Simulation summary

* ZrNb5Ir2 (P-4m2): hybrid DFT (HSE06) (remark: doubtful: it includes the strain energy of another functional's geometry) E_form -0.56 eV/atom
* Ga3PtAg12 (No. 229): DFT (r2SCAN) E_form 0.01 eV/atom
* LaYGe3 (No. 63): hybrid DFT (HSE06) (remark: doubtful: it includes the strain energy of another functional's geometry) E_form -0.82 eV/atom
* Ag2TcI6 (No. 148), freestanding sheet, 1 layer: DFT (r2SCAN) (remark: doubtful: it includes the strain energy of another functional's geometry) E_form -0.29 eV/atom